DFT results

| Crystal | Symmetry | System | Functional | Calculated band gap [eV] |
|---|---|---|---|---|
| Li2HfF6 | No. 162 | - | QSGW | 13.88 |
| K2RbTlI4 | No. 10 | - | HSE | 4.28 |
| GaNbO4 | I-4 | -1% uniaxial strain along [110] | HSE | 6.56 |
| Zr3InC | No. 221 | - | r2SCAN+rVV10 | 0.00 |
| Hf4AlPC2 | No. 187 | - | HSE | 0.00 |
| CaCdAsH | No. 186 | - | evGW0@PBEsol | 1.96 |
| Cd2SeTe | No. 160 | +2% [0001] uniaxial strain | r²SCAN | 0.56 |
| Mg3CdO4 | No. 187 | - | revPBE0 | 3.90 |